First-principles data

- tetragonal ScPd5Ag2(100) (space group I4/mmm), 6.0 Å film: r²SCAN+D3(BJ) work function 4.44 eV
- beta-Ti3Au (space group Pm-3n), W substituting for Au, 1 in 8: DFT-PBEsol substitution energy 1.85 eV
- CaAu5GaGe (space group Imm2): rev-vdW-DF2 (remark: doubtful: it includes the strain energy of another functional's geometry) formation energy -0.30 eV per atom
- Ti2Si3C5 (space group Imm2), neutral H interstitial, 50-atom cell, from the pure elements: PET-MAD-S 1.6 (machine-learned potential) formation energy 0.24 eV
- monoclinic La2PtSn2(010) (space group C2/m), 4.6 Å film: DFT-PBEsol density of states within about 0.2 eV of the Fermi level 0.706 states/eV per atom
- rhombohedral CsSbCl6 (space group R-3), neutral vacancy on the Cl sublattice, 32-atom cell: evGW0@r²SCAN (remark: doubtful) calculated widest gap near the Fermi level 2.747 eV
- rhombohedral Sc4Au2CuGa(11-20) (space group R-3m), 9.4 Å film: DFT-PBEsol work function 3.70 eV
- rhombohedral Ti7NbN8 (space group R-3m), N-site H (site 2 of 4), 4.17% H: DFT-PBEsol density of states within about 0.4 eV of the Fermi level 0.408 states/eV per atom
- trigonal W2Mo3AlN6 (space group P3m1), neutral vacancy on the W sublattice (site 2 of 2), 48-atom cell: DFT-HSE06 density of states within about 0.4 eV of the Fermi level 0.399 states/eV per atom
- orthorhombic ordered Sr2Si0.5Ge0.5O4 (space group F222): DFT-HSE06 volume 15.7 Å³ per atom
- BaMg2Ag4 (space group I4/mmm), Cd substituting for Mg, 1 in 8: DFT-HSE06 density of states within about 0.4 eV of the Fermi level 0.342 states/eV per atom
- triclinic La6As3TeSe2 (space group P-1), Se-site Cl, 1 in 6: DFT (LDA) density of states within about 0.4 eV of the Fermi level 0.395 states/eV per atom
- monoclinic SrCaAl2O5 (space group Cm): DFT-PBEsol mean electron effective mass 0.44 electron masses
- tetragonal LiCd2GaSe4 (space group I-4), Li-site Pb, 1 in 4: DFT-r2SCAN calculated widest gap near the Fermi level 0.908 eV, calculated gap between filled and empty levels 0.000 eV
- FeAs4 (space group C2/m), (001) surface, 13.9 Å film: DFT-HSE06 work function 4.90 eV
- NbW2SnS8 (space group P3m1), neutral W vacancy (site 2 of 2), 36-atom cell: r²SCAN+rVV10 density of states within about 0.4 eV of the Fermi level 0.249 states/eV per atom